DFT results

crystal & system & method & remark & result \\
\hline
a-Al2O3 with OH coverage of 7.2 nm⁻² & F atom (bonded to Al of the surface) of reacted HF (split into F (on Al) and H (on O)), surface coverage 0.90 nm⁻² & r2SCAN ΔSCF on r2SCAN+rVV10 geometries & not checked against measurements; one small patch, and a learned potential made the glass; the surface is metastable, as it has a lower form; other products may be lower & F 1s core-electron binding energy shift (ΔCEBE) relative to F bound to H in an isolated HF molecule -4.39 eV; initial-state contribution to the F 1s core-level shift relative to F bonded to H in gas-phase HF -2.06 eV; final-state relaxation contribution to the F 1s chemical shift from fluorine bonded to hydrogen in the free HF molecule -2.33 eV \\
(2×1)-reconstructed Si(100) surface with one Si–OH and one Si–H per dimer, all Si–OH on the same side of the row & F atom (in C5H2F6O2; bonded to C; one of 6 alike) of reacted hexafluoroacetylacetone (enol) (inserted into a surface Si-Si bond), surface coverage 0.85 nm⁻² & HSE06 ΔSCF on r2SCAN+rVV10 geometries & not checked against measurements; other products may be lower & F 1s binding energy minus that of F bonded to C in gaseous hexafluoroacetylacetone at 1.34 Å from its non-hydrogen neighbor -2.32 eV \\